Q: What does HISS give for an interstitial O₂ molecule in 2:1:3 amorphous In-Ga-Zn oxide (ratio In:Ga:Zn) (remark: a learned potential made the glass; not checked against measurements, and a related check on crystals missed)?
A: The standard deviation over sites beside voids of the effective correlation energy U is 0.45 eV.

Task: estimate the HISS result for an interstitial O₂ molecule in 1:3:6 amorphous In-Ga-Zn oxide (ratio In:Ga:Zn) (remark: a learned potential made the glass; not checked against measurements, and a related check on crystals missed).
Answer: standard deviation over sites beside voids of the effective correlation energy U 0.42 eV

Task: estimate the r²SCAN result for an interstitial O₂ molecule in 2:1:1 amorphous In-Ga-Zn oxide (ratio In:Ga:Zn) (remark: a learned potential made the glass; not checked against measurements, and a related check on crystals missed).
Answer: standard deviation over sites beside voids of the effective correlation energy U 0.48 eV